compound & system & method & remark & result \\
\hline
bare TaN(100), cubic phase, distorted & reaction [C2H5O]* + HfCl4 → Cl* + [C2H5O]HfCl3 at a full inhibitor layer of ethanol (bound by EtOH → C2H5O* + ½ H2; 7.8 per nm²), 1.54 nm² surface unit cell, gas-phase pressure of 10 Pa & transition-state theory on optB88-vdW//r²SCAN+rVV10 & not checked against measurements; a structure isn't fully relaxed; from a constrained structure, not a true saddle; its electronic state is in doubt; the final products' energy is unknown; the ideal slab's distortion is peculiar to this cell; with estimated vibrations & lg(r$_{net}$ / s⁻¹) per site, competing pathways excluded, T = 150 °C -54.6; lg(r$_{net}$ / s⁻¹) per site, competing pathways excluded, T = 250 °C -44.4; lg(r$_{net}$ / s⁻¹) per site, competing pathways excluded, T = 350 °C -37.4 \\
pristine Cu(111) & Si(NCO)4 adsorbed on a full inhibitor layer of aniline (bound by aniline → C6H6N* + ½ H2; 5.4 per nm²), less one molecule per cell,, surface cell area 1.48 nm² & r²SCAN+rVV10 & not checked against measurements & adsorption energy of the intact molecule, negative when bound -0.47 eV \\